Simulation summary

At the DFT-r2SCAN level, an isolated Ru solute atom in Mn$_{3}$Al$_{10}$ (space group P6$_{3}$/mmc) (remark: it replaces Mn) shows an E$_{sol}$ at the solubility limit of 0.36 eV, a volume change of 2.2 Å³ per solute atom and an impurity magnetic moment of 0.2 Bohr magnetons.

At the r2SCAN+rVV10 level, the (011) facet of monoclinic SrLaGaS4 (strontium lanthanum gallium sulfide) (space group P2_1/m, monoclinic) (terminated by S over Sr) shows a theoretical electronic band gap of the surface of 1.91 eV.

At the DFT-r2SCAN level, a dilute Al solute in SrIn4 (space group I4/mmm) (remark: it replaces In) shows an E$_{sol}$ at the solubility limit of 0.16 eV and a volume change of -9.6 Å³ per solute atom.

At the r2SCAN with HSE06 band edges level, the V$_\text{Sn}$ defect in half-Heusler hafnium nickel tin (space group F$\bar{4}$3m) (remark: further charges may be stable) shows a number of unpaired electrons (q = +2) of 0.00 and a number of unpaired electrons (q = +1) of 1.

At the r2SCAN+rVV10 level, BaCoGa (space group P2$_{1}$/m) shows a spontaneous magnetization of 0.16 T and a spin polarization P at the Fermi energy of -15 %.

According to DFT-HSE06, the N$_\text{O}$ defect in ferroelectric orthorhombic hafnium oxide (Wyckoff position 4a (0.13, 0.43, 0.36)) (remark: further charges may be stable) has a (3+/2+) thermodynamic transition level above the valence band edge of 1.55 eV, a (3+/2+) thermodynamic transition level below the conduction band edge of 4.53 eV, a (2+/+) thermodynamic transition level above the valence band edge of 1.63 eV, a (2+/+) thermodynamic transition level below the conduction band edge of 4.45 eV, a (+/0) thermodynamic transition level above the valence band edge of 1.83 eV and a (+/0) thermodynamic transition level below the conduction band edge of 4.25 eV.

At the r2SCAN+U level, rhombohedral double perovskite lanthanum nickel manganite(10$\bar{1}$4) (outermost layer 2 O, subsurface La$_{2}$NiMnO$_{2}$) shows an outward displacement of the outermost O atoms relative to the slab centre of -0.23 angstrom.

According to r2SCAN with HSE06 band edges, the V$_\text{Zn}$ defect in MgZn$_{3}$Se$_{4}$ (space group P$\bar{4}$3m) (growth conditions most conducive to defect formation) has a midgap formation energy of 1.38 eV.